Simulation summary

PBE run on CrAsTe (space group P213) finished: atomic volume = 21.6 Å3/atom